First-principles data

| crystal | space group | method | result |
|---|---|---|---|
| Fe3 Ir4 Ru1 | Pmma | r2SCAN | electrons per atom (filled shells, Fe 3d) 6.5; band centre from the Fermi level (filled shells, Fe 3d) -3.48 eV; electrons per atom (filled shells, Ru 4d) 7.2; band centre from the Fermi level (filled shells, Ru 4d) -3.22 eV; electrons per atom (filled shells, Ir 5d) 8.0; band centre from the Fermi level (filled shells, Ir 5d) -3.51 eV |
| Ge3 Lu5 | P63/mcm | r2SCAN | electrons per atom (filled shells, Lu 5d) 2.1; band centre from the Fermi level (filled shells, Lu 5d) -2.38 eV; electrons per atom (filled shells, Lu 4f) 14; band centre from the Fermi level (filled shells, Lu 4f) -5.11 eV; electrons per atom (filled shells, Ge 4s) 1.3; band centre from the Fermi level (filled shells, Ge 4s) -8.79 eV |
| NiFe(PO4)2 | P21/m | r²SCAN+U | electrons per atom (filled shells, O 2p) 5.0; band centre from the valence band top (filled shells, O 2p) -3.08 eV |
| ordered RhIn0.2Ga0.8 | P4/mmm | r2SCAN | electrons per atom (filled shells, Ga 4s) 1.0; band centre from the Fermi level (filled shells, Ga 4s) -8.12 eV; electrons per atom (filled shells, Ga 4p) 2.0; band centre from the Fermi level (filled shells, Ga 4p) -4.73 eV |